NiAu3In2 [No. 164] was studied in LDA (remark: without LO-TO splitting), where its highest Γ-point phonon frequency equals 180 cm^-1.
Within PBEsol, InB2AlN4 [I-4] is found to have a formation energy of -0.72 eV atom⁻¹.
SrMgRh2N2 [No. 123] was studied in HSE12s, where its calculated bandgap equals 0.00 eV.
Experimentally, InAsO4 (phase not stated) has a formation enthalpy of -233.8 kcal/mol, or -1.69 eV/atom (298 K). InAsO4 [No. 88] was studied in PBEsol, where its formation energy equals -1.43 eV atom⁻¹.
LaMgAg2In2 [P-3m1] (on the lattice of SrMgAg2In2) was studied in r2SCAN+SOC, where its density of states within about 0.2 eV of the Fermi energy equals 0.566 states/eV per atom.
Measurements on unstrained NbTi2 (phase not stated) find a band gap of 0 eV (a metal, no gap). Within r2SCAN+rVV10, NbTi2 [No. 227] (on the lattice of NbV2) is found to have a calculated bandgap of 0.00 eV.
Within HSE06, In3Al2PAs4 [No. 160] is found to have an electron effective mass of 0.08 m₀.
Within PBEsol+U, ZnCdO2 [P4/mmm] (+3.6% uniaxial strain along [001]) is found to have an atomic volume of 11.4 Å3/atom.
Mg2NiO3 [No. 71] (-1% uniaxial strain along [100]) was studied in MACE-MPA-0 (machine-learned potential), where its atomic volume equals 9.6 Å3/atom.
Within PBEsol, Ti4C2SbTe [No. 187] (remark: without LO-TO splitting) is found to have a highest Γ-point phonon frequency of 595 cm^-1.
Within PET-OMAD-S (machine-learned potential), TaWTiC3 [No. 146] is found to have an atomic volume of 10.6 Å3/atom.
Pb3Te4 [R-3m] was studied in HSE03, where its calculated bandgap equals 0.00 eV.
Within r2SCAN, CaIrCoSi2 [I-4m2] is found to have a ρλ along the c-axis of 12.96 10⁻¹⁶ Ω m².
YVS4 [I41/a] was studied in r2SCAN, where its mh* (harmonic average over directions) equals 1.354 m₀.
Within r2SCAN, MgLuNS [No. 123] is found to have a formation energy of -1.60 eV atom⁻¹.
ZrW2S5Se [No. 8] (at 1.5 GPa) was studied in r2SCAN+rVV10 (remark: without LO-TO splitting), where its highest Γ-point phonon frequency equals 433 cm^-1.